DFT results

Q: What does MS-PBEl give for Nb$_4$Ag$_3$ (P6/mmm)?
A: The volume is 17.6 Å³/atom.

Q: What does r²SCAN give for InGa$_3$AlP$_5$ (R3m)?
A: The volume is 21.4 Å³/atom.

Q: What does LDA give for CaPdAl$_6$ (P4/mmm)?
A: The volume is 18.6 Å³/atom.

Task: estimate the optB88-vdW result for YSc$_3$ (P6$_3$/mmc).
Answer: volume 25.8 Å³/atom